First-principles data

| Crystal | Symmetry | Case | Method | Remark | Result |
|---|---|---|---|---|---|
| Li6AsPS2Se6 | Cm | - | DFT (PBEsol) | - | average volume per atom 22 A^3/atom |
| BaSrGa4O8 | P-31m, no. 162 | - | PBE0 | - | calculated widest DOS gap near the Fermi level EF 5.316 eV; calculated gap between the highest occupied and lowest unoccupied levels 5.316 eV |
| UO2F2 (uranium difluoride dioxide) | R-3m, no. 166 | two-dimensional (2D) nanosheet, 2 layers | LDA+SOC | - | calculated lowest direct bandgap 1.824 eV |
| orthorhombic NiGe | Pnma | (010) surface, 5.1 Å film | r2SCAN+rVV10 | doubtful: it includes the strain energy of another functional's geometry | E_surf 1.8 J/m2 |
| MoPtNi2(100) | I4/mmm, no. 139 | 3.7 Å film | HSE06 hybrid DFT | - | vacuum work function 5.0 eV |
| MgSn2Sb2 | Cmc21 | (100) surface, 7.1 Å film | DFT-LDA | doubtful: it includes the strain energy of another functional's geometry | E_surf 0.6 J/m2 |
| Ba3PAs | Cmmm, no. 65 | Ge-for-As substitution (4-fold site), 1 in 6 | DFT (PBEsol) | doubtful: it relaxed to a cell whose proportions differ from the given one's by over 8% | total magnetic moment per cell 0.752 μB; highest spin moment of any atom 0.387 μB |
| CoPt5 | Amm2, no. 38 | neutral Pt-site vacancy (site 1 of 5), 36-atom cell | HSE06 hybrid DFT | - | total magnetic moment per cell 22.36 μB; highest spin moment of any atom 2.540 μB |
| Bi3AsS3 | P21/m, no. 11 | Ge-for-As substitution, 1 in 4 | DFT-LDA | doubtful: it includes the strain energy of another functional's geometry | substitution energy 1.0 eV |
| TiSi2C3 | Imm2, no. 44 | Ga-for-Si substitution, 1 in 10 | HSE06 hybrid DFT | - | calculated widest DOS gap near the Fermi level EF 1.694 eV; calculated gap between the highest occupied and lowest unoccupied levels 0.000 eV |
| CuHg2BS4(100) | I-4, no. 82 | 13.6 Å film | r2SCAN meta-GGA | - | E_surf 0.6 J/m2 |
| Co5Pd2Ni | R3m | - | r2SCAN meta-GGA | - | electronic density of states near the Fermi level (within about 0.4 eV) 0.953 states/eV per atom; spin polarization near the Fermi level -69.77 %; highest spin moment of any atom 2.045 μB |
| In5N2As2Sb | Cm | - | r2SCAN meta-GGA | - | electronic density of states near the Fermi level (within about 0.2 eV) 0.093 states/eV per atom |
| Ba2Ag | P31m, no. 157 | - | BEEF-vdW | - | electronic density of states near the Fermi level (within about 0.4 eV) 1.159 states/eV per atom |
| Ba3As(11-20) | R-3m, no. 166 | 6.9 Å film | HSE06 hybrid DFT | doubtful: it includes the strain energy of another functional's geometry | E_surf 0.4 J/m2 |
| Ti2PtCuAl2 | P-6m2, no. 187 | - | PET-OMAD-S (machine-learned potential) | - | average volume per atom 15 A^3/atom |
| CdHg5Te6 | P3m1, no. 156 | neutral Hg-site vacancy (site 1 of 5), 36-atom cell, from the pure elements | r2SCAN meta-GGA | doubtful | energy of formation 1.6 eV |
| CoTeI | P21/m, no. 11 | two-dimensional (2D) nanosheet, 2 layers | r2SCAN+rVV10 | - | mean distance to the closest neighbouring atom 2.554 Å; thickness between the outermost atoms 9.371 Å; average interlayer distance d 6.356 Å |
| FeIr2Rh | I-4m2 | (100) surface, 5.6 Å film | optB88-vdW | - | vacuum work function 5.1 eV |
| CaRhGeSi2 | I4mm, no. 107 | - | DFT (PBEsol) | - | heat of formation -0.7 eV/atom |
| MgScNO | P4/mmm | Y substituting for Sc, 1 in 8 | HSE06 hybrid DFT | - | substitution energy 1.1 eV |
| MgPtPd4 | Cmmm, no. 65 | neutral B interstitial, 36-atom cell, from the pure elements | r2SCAN meta-GGA | - | energy of formation -1.0 eV |
| PdCoO2 delafossite | - | Nb-for-Pd substitution, 1 in 7 | DFT (PBEsol) | - | substitution energy -1.5 eV |
| Ca2Ag5Zn2 | P4/mmm, no. 123 | Ga-for-Zn substitution, 1 in 8 | DFT (PBEsol) | - | substitution energy -0.3 eV |
| Cu2ZnCl4 | I-42m, no. 121 | - | PET-OMat-S (machine-learned potential) | without LO-TO splitting | top zone-centre optical mode 267 cm^-1 |
| Nb3In | Pm-3n | Na substituting for In, 1 in 8 | optB88-vdW | - | electronic density of states near the Fermi level (within about 0.4 eV) 1.316 states/eV per atom |
| Po (polonium) | R-3m, no. 166 | (10-10) surface, 6.9 Å film | r2SCAN meta-GGA | doubtful | E_surf 0.2 J/m2 |
| Be2Zn3SSe4(010) | Cm, no. 8 | 5.7 Å film | DFT (PBEsol) | - | valence band maximum below the vacuum level 5.9 eV |
| Mg2Cd4SSe5 | Pm, no. 6 | - | HSE06 hybrid DFT | - | calculated widest DOS gap near the Fermi level EF 2.093 eV; calculated gap between the highest occupied and lowest unoccupied levels 2.093 eV |
| Rb2PuCl6 | P-3m1 | (10-10) surface, 12.5 Å film | PBEsol+SOC | - | magnetic moment per atom 0.4 μB per atom |
| Cs3ReO4(100) | I-42m, no. 121 | 6.7 Å film | MACE-MPA-0 (machine-learned potential) | - | E_surf 0.2 J/m2 |
| Ti5Sn3 | P63/mcm, no. 193 | Bi-for-Ti substitution (8-fold site), 1 in 20 | r2SCAN meta-GGA | - | electronic density of states near the Fermi level (within about 0.4 eV) 0.865 states/eV per atom |